{"formula": "Li31GdPO8Cl15", "sg": "P1", "xc": "a learned potential, on a structure that the potential relaxed and DFT didn't", "volume of the MLFF-optimized structure without DFT optimization [A^3/atom]": 13.56, "MLFF formation energy E_form of the MLFF-optimised structure without DFT re-optimisation [eV/atom]": -2.045, "ΔE_MLIP vs. competing phases (MLIP-relaxed, not DFT-relaxed) [meV/atom]": 58}
{"formula": "Mg10 Mn3 O16", "sg": "C2/m", "xc": "a learned potential, on a structure that the potential relaxed and DFT didn't", "volume of the MLFF-optimized structure without DFT optimization [A^3/atom]": 9.90, "MLFF formation energy E_form of the MLFF-optimised structure without DFT re-optimisation [eV/atom]": -2.748, "ΔE_MLIP vs. competing phases (MLIP-relaxed, not DFT-relaxed) [meV/atom]": 18}
{"formula": "Ni16 Tm6 Zn7", "sg": "Fm-3m", "xc": "a learned potential, on a structure that the potential relaxed and DFT didn't", "volume of the MLFF-optimized structure without DFT optimization [A^3/atom]": 14.37, "MLFF formation energy E_form of the MLFF-optimised structure without DFT re-optimisation [eV/atom]": -0.420, "ΔE_MLIP vs. competing phases (MLIP-relaxed, not DFT-relaxed) [meV/atom]": 7}